formula; space group; theory; volume [Å³ per atom]
CsBaLaTe7; Cmcm, orthorhombic; rev-vdW-DF2; 37.3